Relaxed structures from a DFT study of Sr on Zr's site in HfZrO4 (P21)

They can include metastable forms and reference structures, such as a clean host or a free molecule. Learned potentials proposed many of the starting structures, and made any amorphous part.

A periodic cell (Hf16O64SrZr15, charge +2), relaxed in DD-RSH-CAM with forces of up to 0.15 eV/Å left:
96
Lattice="-0.0046 0 10.5321 10.0993 0 5.2652 -0.0023 10.1551 5.266" pbc="T T T"
O 2.236 0.492 1.772
Sr 1.573 2.551 2.811
O 3.79 3.414 3.776
O 0.153 6.374 3.838
O 5.206 1.231 3.933
O 0.062 1.169 4.012
O 0.059 3.914 4.184
O 2.709 0.788 4.397
O 7.927 0.735 4.525
Hf 1.149 5.172 5.45
Hf 3.674 2.197 5.519
O 2.079 3.338 5.909
O 2.138 8.227 5.897
O 7.167 3.264 5.956
O 4.847 6.298 6.444
O 4.989 1.153 6.581
O 9.815 2.116 6.667
O 4.831 3.731 6.684
O 2.415 0.981 6.955
O 7.322 0.735 7.163
O 2.159 5.843 7.174
O 7.206 5.772 7.168
Zr 6.224 7.593 7.736
Zr 1.153 7.673 7.745
Zr 6.276 2.509 7.765
Zr 1.125 2.587 7.757
Zr 3.844 5.083 8.028
Zr 3.883 10.107 8.049
Zr 8.894 5.047 8.149
O 2.818 3.326 8.579
O 2.857 8.337 8.604
O 7.881 8.365 8.615
O 7.894 3.287 8.657
O 5.245 1.249 9.12
O 0.143 6.348 9.076
O 5.202 6.329 9.082
O 0.173 1.263 9.151
O 0.121 3.818 9.297
O 5.214 3.805 9.297
O 5.229 8.859 9.323
O 0.169 8.818 9.355
O 2.855 0.787 9.691
O 2.83 5.865 9.774
O 7.875 5.867 9.776
O 7.809 0.763 9.854
Hf 3.872 2.554 10.314
Hf 3.855 7.62 10.33
Hf 8.911 7.648 10.324
Hf 8.919 2.527 10.402
Hf 1.253 5.012 10.631
Hf 6.226 5.043 10.668
Hf 1.1 10.119 10.695
Hf 6.269 10.116 10.681
O 7.218 3.27 11.241
O 2.316 3.401 11.205
O 2.22 8.408 11.266
O 7.279 8.369 11.262
O 4.832 1.255 11.731
O 4.88 6.36 11.69
O 9.884 6.458 11.738
O 9.93 1.242 11.831
O 4.872 3.826 11.921
O 4.9 8.847 11.942
O 9.94 9.152 11.934
O 9.872 3.832 11.997
O 2.2 5.827 12.403
O 7.217 5.839 12.407
O 7.206 0.699 12.457
Zr 6.179 2.462 12.93
Zr 1.184 7.577 12.991
Zr 6.269 7.622 12.975
Zr 3.933 5.254 13.196
Zr 8.886 5.126 13.299
Zr 3.927 10.119 13.342
Zr 8.851 10.124 13.479
O 7.768 3.353 13.848
O 7.911 8.336 13.93
O 2.816 8.402 13.883
O 5.223 6.356 14.349
O 5.165 3.768 14.434
O 0.162 8.873 14.542
O 5.202 8.868 14.588
O 2.802 5.846 14.977
O 7.861 5.792 15.077
Hf 8.778 2.568 15.454
Hf 3.862 7.554 15.606
Hf 8.912 7.517 15.667
Hf 1.325 10.033 15.884
Hf 6.236 5.05 16.034
Hf 6.195 10.106 15.979
O 7.233 8.316 16.518
O 9.908 6.162 16.999
O 9.79 3.577 17.159
O 4.847 8.834 17.21
O 9.915 8.812 17.212
Zr 8.915 10.126 18.589

A periodic cell (Hf16O64SrZr15, charge +1, net moment 1 μB), relaxed in DD-RSH-CAM with forces of up to 0.37 eV/Å left:
96
Lattice="-0.0046 0 10.5321 10.0993 0 5.2652 -0.0023 10.1551 5.266" pbc="T T T"
O 2.253 0.456 1.833
Sr 1.182 2.445 2.682
O 0.178 6.373 3.84
O 5.221 1.266 3.89
O 0.027 3.904 4.226
O 2.752 0.933 4.429
O 7.881 0.778 4.52
Hf 3.931 2.439 5.281
Hf 1.134 0.024 5.447
Hf 1.155 5.109 5.468
O 2.21 3.313 5.858
O 2.142 8.226 5.935
O 7.189 3.235 5.958
O 4.9 1.201 6.494
O 9.863 1.199 6.451
O 4.859 6.295 6.468
O 4.888 3.759 6.755
O 2.235 0.807 7.116
O 7.241 0.714 7.178
O 2.187 5.794 7.198
O 7.221 5.78 7.171
Zr 1.185 7.62 7.741
Zr 1.175 2.545 7.766
Zr 6.297 2.508 7.756
Zr 6.251 7.577 7.762
Zr 3.852 5.066 8.093
Zr 8.938 5.059 8.068
Zr 3.87 10.109 8.072
O 7.925 3.279 8.615
O 2.865 8.344 8.64
O 7.896 8.382 8.635
O 2.87 3.271 8.652
O 5.189 1.237 9.06
O 0.179 1.292 9.132
O 0.143 6.338 9.121
O 5.209 6.328 9.122
O 10.091 1.135 9.313
O 0.191 8.837 9.336
O 0.227 3.797 9.366
O 5.272 3.789 9.351
O 5.217 8.867 9.362
O 2.824 0.755 9.771
O 7.755 0.812 9.799
O 2.813 5.856 9.809
O 7.877 5.888 9.784
Hf 4 2.417 10.257
Hf 8.877 2.521 10.424
Hf 3.839 7.609 10.364
Hf 8.942 7.62 10.366
Hf 6.282 5.119 10.674
Hf 1.078 5.184 10.69
Hf 6.271 10.116 10.697
O 7.248 3.349 11.3
O 2.435 3.44 11.293
O 2.227 8.439 11.272
O 7.274 8.366 11.269
O 4.899 1.238 11.726
O 4.876 6.352 11.742
O 9.908 1.302 11.819
O 9.894 6.346 11.75
O 5.02 3.791 11.971
O 9.961 3.818 12.045
O 4.9 8.861 11.979
O 9.92 8.857 11.968
O 7.25 0.755 12.449
O 2.172 5.876 12.413
O 7.241 5.855 12.443
O 3.138 3.425 12.507
Zr 6.266 7.647 13.013
Zr 1.161 7.652 13.006
Zr 6.282 2.457 13.068
Zr 8.892 5.08 13.338
Zr 3.91 5.298 13.301
Zr 3.832 10.092 13.314
Zr 8.906 10.143 13.342
Zr 8.927 0.02 13.362
O 7.866 3.326 13.939
O 2.875 8.312 13.883
O 7.892 8.388 13.925
O 5.279 6.375 14.404
O 4.901 3.805 14.59
O 0.166 8.9 14.585
O 5.194 8.885 14.629
O 2.842 5.784 15.012
O 7.883 5.827 15.101
Hf 8.897 7.624 15.636
Hf 8.956 2.545 15.686
Hf 3.864 7.588 15.669
Hf 6.215 5.034 15.986
Hf 1.164 10.122 15.995
Hf 6.224 10.094 15.982
O 7.245 8.358 16.55
O 9.916 6.436 17.014
O 9.845 3.917 17.118
O 9.924 8.935 17.219
O 4.863 8.825 17.252

A periodic cell (Hf16O64SrZr15), relaxed in DD-RSH-CAM with forces of up to 0.13 eV/Å left:
96
Lattice="-0.0046 0 10.5321 10.0993 0 5.2652 -0.0023 10.1551 5.266" pbc="T T T"
O 2.258 0.454 1.825
Sr 1.214 2.492 2.52
O 5.264 1.268 3.832
O 2.817 3.514 3.849
O 0.153 6.382 3.832
O 0.06 1.157 4.023
O 7.874 0.715 4.539
O 2.855 0.811 4.491
Hf 4.149 2.416 5.134
O 2.404 3.515 5.231
Hf 1.162 0.027 5.439
Hf 1.109 5.232 5.359
O 2.132 8.241 5.943
O 7.178 3.213 5.971
O 9.833 1.154 6.436
O 4.943 1.179 6.489
O 4.866 6.316 6.452
O 0.072 3.807 6.739
O 4.878 3.757 6.701
O 2.242 0.877 7.078
O 2.186 5.783 7.122
O 7.246 0.697 7.203
O 7.228 5.795 7.178
Zr 6.229 7.583 7.741
Zr 6.262 2.491 7.782
Zr 1.188 7.595 7.751
Zr 1.113 2.456 7.911
Zr 3.847 5.088 8.049
Zr 8.914 5.049 8.057
Zr 3.864 10.104 8.069
O 2.859 3.291 8.457
O 7.891 3.267 8.617
O 2.876 8.319 8.617
O 7.874 8.361 8.628
O 5.168 1.254 9.083
O 0.15 6.303 9.085
O 5.208 6.34 9.109
O 0.121 1.235 9.156
O 0.201 8.825 9.346
O 0.184 3.771 9.359
O 5.207 3.806 9.363
O 5.222 8.867 9.362
O 10.095 3.924 9.46
O 2.75 0.823 9.736
O 7.791 0.8 9.799
O 2.81 5.868 9.763
O 7.848 5.871 9.805
Hf 3.857 2.527 10.337
Hf 8.914 2.507 10.389
Hf 3.852 7.599 10.364
Hf 8.902 7.614 10.358
Hf 1.165 5.069 10.706
Hf 6.228 5.082 10.709
Hf 6.285 10.071 10.723
O 2.306 3.427 11.145
O 7.29 3.344 11.287
O 7.256 8.336 11.281
O 2.229 8.423 11.271
O 4.862 1.281 11.708
O 4.871 6.345 11.742
O 9.857 6.338 11.732
O 9.896 1.293 11.827
O 4.866 3.807 12.029
O 4.889 8.85 11.993
O 9.915 8.83 11.984
O 7.217 0.745 12.435
O 2.213 5.851 12.436
O 7.23 5.807 12.472
Zr 6.261 2.553 12.986
Zr 1.182 7.644 12.991
Zr 6.253 7.621 13.028
Zr 8.929 5.033 13.319
Zr 3.913 5.189 13.334
Zr 3.841 10.147 13.321
Zr 8.927 10.136 13.35
O 7.96 3.24 13.872
O 2.83 8.435 13.894
O 7.904 8.361 13.914
O 5.227 6.366 14.382
O 5.296 3.81 14.577
O 0.136 8.876 14.588
O 5.203 8.892 14.614
O 2.813 5.97 14.994
O 7.904 5.801 15.082
Hf 3.851 7.622 15.641
Hf 8.921 7.591 15.636
Hf 8.908 2.525 15.694
Hf 6.252 5.052 15.985
Hf 1.15 10.095 15.99
Hf 6.205 10.136 15.97
O 7.257 8.36 16.532
O 9.953 6.406 17.008
O 9.76 3.9 17.104
O 4.871 8.852 17.238
O 9.94 8.922 17.225
Zr 8.865 10.144 18.602

A periodic cell (Hf16O64SrZr15, charge -2), relaxed in DD-RSH-CAM:
96
Lattice="-0.0046 0 10.5321 10.0993 0 5.2652 -0.0023 10.1551 5.266" pbc="T T T"
O 2.223 0.42 1.846
Sr 1.239 2.503 2.545
O 3.104 3.399 3.442
O 0.171 6.362 3.818
O 5.219 1.282 3.857
O 0.025 1.148 3.994
O 0.027 3.892 4.191
O 2.802 0.801 4.51
O 7.865 0.753 4.528
O 2.848 5.845 4.551
Hf 3.904 2.567 5.093
Hf 1.14 0.017 5.434
Hf 6.226 0 5.439
Hf 1.176 5.071 5.438
O 2.14 8.232 5.925
O 7.229 3.249 5.989
O 2.185 3.279 5.958
O 9.832 1.159 6.406
O 4.867 1.258 6.467
O 4.88 6.343 6.454
O 4.885 3.813 6.689
O 2.174 0.736 7.164
O 7.214 0.719 7.187
O 2.18 5.789 7.191
O 7.248 5.821 7.19
Zr 1.188 2.54 7.749
Zr 6.233 2.52 7.733
Zr 1.19 7.605 7.73
Zr 6.238 7.607 7.737
Zr 3.845 0.01 8.06
Zr 3.862 5.079 8.058
Zr 8.931 5.053 8.056
Zr 3.859 10.132 8.079
O 2.907 3.264 8.55
O 7.888 3.267 8.613
O 2.878 8.316 8.611
O 7.893 8.367 8.617
O 0.16 1.273 9.11
O 5.191 1.269 9.093
O 0.151 6.334 9.085
O 5.215 6.349 9.088
O 0.219 3.8 9.312
O 5.234 3.822 9.338
O 0.185 8.838 9.334
O 5.218 8.883 9.354
O 2.813 0.78 9.793
O 7.789 0.766 9.801
O 2.84 5.859 9.783
O 7.872 5.862 9.807
Hf 3.875 2.551 10.347
Hf 8.894 2.512 10.388
Hf 3.853 7.602 10.361
Hf 8.914 7.599 10.36
Hf 1.174 5.072 10.701
Hf 6.236 5.077 10.705
O 2.313 3.436 11.136
O 2.2 8.389 11.24
O 7.263 3.316 11.277
O 7.252 8.374 11.251
O 4.854 1.288 11.737
O 9.914 6.322 11.714
O 4.905 6.368 11.699
O 9.895 1.286 11.784
O 4.934 3.832 11.971
O 9.952 3.804 12.004
O 9.911 8.832 11.971
O 4.875 8.888 11.974
O 7.218 0.743 12.444
O 2.203 5.862 12.44
O 7.25 5.834 12.453
Zr 6.239 2.553 13.029
Zr 1.172 7.634 12.987
Zr 6.23 7.624 12.996
Zr 8.897 0.023 13.346
Zr 3.878 5.087 13.337
Zr 8.926 5.058 13.322
Zr 8.904 10.139 13.333
O 7.949 3.264 13.883
O 2.847 8.378 13.881
O 7.894 8.353 13.894
O 5.221 6.371 14.367
O 5.372 3.824 14.611
O 0.14 8.884 14.591
O 5.202 8.899 14.607
O 7.906 5.823 15.088
Hf 3.855 7.597 15.623
Hf 8.917 7.605 15.628
Hf 8.944 2.543 15.652
Hf 6.254 5.066 15.981
Hf 1.158 10.112 15.971
Hf 6.189 10.151 15.976
O 7.24 8.363 16.514
O 9.946 6.408 16.994
O 9.788 3.911 17.087
O 4.865 8.87 17.233
O 9.915 8.917 17.221

A periodic cell (Hf16O64SrZr15, charge -1, net moment 1 μB), relaxed in DD-RSH-CAM with forces of up to 0.10 eV/Å left:
96
Lattice="-0.0046 0 10.5321 10.0993 0 5.2652 -0.0023 10.1551 5.266" pbc="T T T"
O 2.233 0.431 1.852
Sr 1.268 2.514 2.555
O 0.177 6.372 3.825
O 5.236 1.264 3.888
O 0.042 1.165 3.995
O 0.049 3.902 4.179
O 7.886 0.747 4.534
O 2.804 0.795 4.52
O 2.861 5.805 4.515
Hf 3.894 2.477 5.22
Hf 1.132 0.014 5.437
Hf 1.169 5.098 5.441
O 2.172 3.274 5.905
O 2.136 8.228 5.922
O 7.193 3.248 5.969
O 9.855 1.188 6.426
O 4.882 1.23 6.499
O 4.873 6.328 6.452
O 4.879 3.789 6.714
O 7.231 0.727 7.182
O 2.192 0.755 7.152
O 2.18 5.79 7.183
O 7.234 5.806 7.17
Zr 1.183 7.61 7.732
Zr 6.237 7.606 7.737
Zr 1.171 2.541 7.75
Zr 6.248 2.513 7.762
Zr 8.92 0.002 8.072
Zr 3.857 5.078 8.066
Zr 8.938 5.059 8.058
Zr 3.871 10.13 8.08
O 2.89 3.267 8.545
O 7.898 3.278 8.61
O 2.876 8.321 8.61
O 7.895 8.366 8.614
O 0.156 1.285 9.11
O 5.189 1.261 9.097
O 0.139 6.335 9.085
O 5.214 6.344 9.094
O 0.187 3.8 9.31
O 5.228 3.813 9.342
O 0.186 8.843 9.334
O 5.224 8.875 9.35
O 2.811 0.768 9.79
O 7.793 0.781 9.801
O 2.832 5.862 9.788
O 7.878 5.864 9.796
Hf 3.864 2.544 10.341
Hf 3.845 7.614 10.347
Hf 8.904 2.523 10.386
Hf 8.92 7.606 10.355
Hf 1.159 5.066 10.689
Hf 6.242 5.075 10.695
Hf 6.244 10.142 10.701
O 2.306 3.431 11.138
O 2.199 8.389 11.249
O 7.258 8.371 11.249
O 7.263 3.315 11.274
O 4.854 1.293 11.736
O 9.905 6.335 11.72
O 4.887 6.378 11.708
O 9.893 1.289 11.789
O 9.947 3.813 12.002
O 4.938 3.864 11.966
O 9.914 8.848 11.968
O 4.884 8.887 11.973
O 7.212 0.75 12.447
O 2.187 5.838 12.445
O 7.238 5.846 12.443
Zr 6.215 2.536 13.011
Zr 1.156 7.643 12.988
Zr 6.255 7.649 12.995
Zr 8.895 0.023 13.346
Zr 8.904 5.065 13.323
Zr 3.913 5.208 13.26
Zr 3.841 10.143 13.34
O 3.298 3.3 13.907
O 7.879 3.297 13.907
O 2.858 8.343 13.874
O 7.9 8.372 13.899
O 5.234 6.373 14.356
O 5.195 3.794 14.601
O 0.149 8.894 14.583
O 5.197 8.89 14.615
O 7.883 5.832 15.088
Hf 3.848 7.588 15.633
Hf 8.912 7.608 15.628
Hf 8.937 2.543 15.662
Hf 6.246 5.058 15.995
Hf 1.157 10.121 15.982
Hf 6.195 10.147 15.973
O 7.239 8.366 16.518
O 9.943 6.408 16.997
O 9.786 3.908 17.093
O 4.864 8.866 17.235
O 9.912 8.921 17.216
